Simulation summary

Co8SiGe3 (Pm); HSE06 hybrid DFT (remark: doubtful: it includes the strain energy of another functional's geometry); mixing energy relative to Co$_2$Si and Co$_2$Ge in the Pnma structure: 14.59 meV/atom